Computed values

## SrBiS2F (space group P4/nmm), sheet, 1 layer
rev-vdW-DF2 results
E_form: -1.89 eV per atom

## Nb2Mo3, thin (100)-oriented layer, about 13 Å thick ({211} on the underlying cubic axes), with Re for the outermost Mo
DFT (PBE) results
WF: 4.47 eV

## In2BAlN4(100) (space group No. 82), 11.4 Å film
DFT (PBEsol) results
γ_surf: 2.40 J/m²

## C1b NiMnSb, copper at the nickel position, 25% Cu
DFT (PBEsol) results
a: 5.869 angstrom
average nearest-neighbor distance at the 8-coordinate dopant site: 2.574 angstrom
lattice volume change on a per-atom basis: 2.568 %

## In3GaSe3S (space group No. 6), nanosheet, 2 layers
PBE+D3(BJ) results
remark: doubtful
EA: 4.56 eV

## In2SeS (space group No. 8), nanosheet, 2 layers
revPBE+D3(BJ) results
remark: doubtful
VBM depth below vacuum: 5.67 eV

## monoclinic germanium arsenide (space group No. 12), nanosheet, 2 layers
HSE06@PBE results
VBM depth below vacuum: 5.10 eV

## HfMoN2 (space group No. 187)
optB88-vdW results
calculated bandgap energy: 0.00 eV